DFT results

Formula	System	Functional	Remark	ΔE of the final state (reference: passivated site alone at q = 0 and free HF) [eV]
Ga dangling bond back-bonded to three N atoms near the interface of SiO2 on the polar faces of GaN	0.7 Å into the GaN from interface 1, the Ga face, (0001), of GaN against SiO2, total charge 0, reaction: among the atoms of Ga-H + HF, a step that breaks Ga-O and F-H and forms Ga-F and H-H	RPBE	one path at one site in one model; the H2 is bound to the site; an end point may not be fully relaxed; the path dips below its end; not checked against measurements	-0.23